* CuLiS (Pnma): DFT-PBEsol formation energy -0.71 eV per atom
* AgPd2PtMg4 (R-3m): DFT-PBEsol formation energy -0.61 eV per atom
* TiAg4Cu5 (P3m1): DFT-PBEsol formation energy 0.10 eV per atom
* Ge4SSeTe2 (P-4m2): DFT (LDA) formation energy 0.03 eV per atom
* InSbTe2 (Fd-3m): DFT-r2SCAN formation energy -0.20 eV per atom
* AlInAg2Sc4 (R-3m): BLYP (remark: doubtful: it includes the strain energy of another functional's geometry) formation energy -0.37 eV per atom
* Sn2NiCu2Ag3 (R3m): DFT (LDA) (remark: doubtful: it includes the strain energy of another functional's geometry) formation energy 0.05 eV per atom
* Zn2Zr5C3 (R-3m): optB86b-vdW (remark: doubtful: it includes the strain energy of another functional's geometry) formation energy -0.68 eV per atom
* wurtzite SiC, from an initial WZ structure: PBEsol+D3(BJ) formation energy -0.31 eV per atom; vs observed: SiC (cubic, beta, F-43m): formation enthalpy = -65.3 kJ/mol, or -0.338 eV/atom (298.15 K)
* Ni3Ba2P3 (Immm): DFT-r2SCAN formation energy -0.78 eV per atom
* Cu2UAs2 (P-3m1): MACE-MPA-0 (machine-learned potential) formation energy -0.34 eV per atom
* Hf2CAs (P63/mmc): DFT-HSE06 formation energy -1.11 eV per atom
* Sn3TaS7Te (P3m1): TM (remark: doubtful: it includes the strain energy of another functional's geometry) formation energy -0.44 eV per atom
* MnCa5Se6 (C2/m): DFT-HSE06 formation energy -1.99 eV per atom
* Zr2N2Te (Immm): DFT-HSE06 formation energy -1.60 eV per atom
* Ca2HfZr3Ir4 (C222): MACE-MPA-0 (machine-learned potential) formation energy -0.71 eV per atom
* NiMg2SrF8 (P2/m): SOGGA (remark: doubtful: it includes the strain energy of another functional's geometry) formation energy -3.04 eV per atom
* NiCo3Ru3 (I4mm): MACE-MPA-0 (machine-learned potential) formation energy 0.17 eV per atom
* WHf4Se8Te2 (P3m1): TM (remark: doubtful: it includes the strain energy of another functional's geometry) formation energy -1.01 eV per atom
* BiIn4Te3 (I4/mmm): DFT-r2SCAN formation energy -0.31 eV per atom
* Cu4IrTa (F-43m): mBEEF formation energy -0.13 eV per atom
* MoSnS4 (Cm): SevenNet-0 (machine-learned potential) (remark: doubtful: it includes the strain energy of another functional's geometry) formation energy -0.42 eV per atom
* Al8Fe4La (I4/mmm), in the ferromagnetic phase: OFR2 (remark: doubtful: it includes the strain energy of another functional's geometry) formation energy -0.40 eV per atom
* Ir3ZrY2 (P4/mmm): DFT-HSE06 (remark: doubtful: it includes the strain energy of another functional's geometry) formation energy -0.99 eV per atom
* Sb8Se9 (R-3m): r2SCAN+D3(BJ) formation energy -0.24 eV per atom
* Pt5Ni2RuTi2 (P4/mmm): r2SCAN+rVV10 formation energy -0.44 eV per atom
* Cu2Au6Ca3Ba (R3m): r2SCAN+rVV10 formation energy -0.48 eV per atom
* WNbS4 (R3m): optB88-vdW (remark: doubtful: it includes the strain energy of another functional's geometry) formation energy -1.18 eV per atom
* V3S3Se2Te (P3m1): r2SCAN+D3(BJ) (remark: doubtful: it includes the strain energy of another functional's geometry) formation energy -0.89 eV per atom
* Zr3Pb2O8 (C2/m): DFT-r2SCAN formation energy -2.94 eV per atom
* W2HfO8 (P-3m1): vdW-DF2 formation energy -2.90 eV per atom
* FeCu5 (Cmmm): r2SCAN+rVV10 formation energy 0.11 eV per atom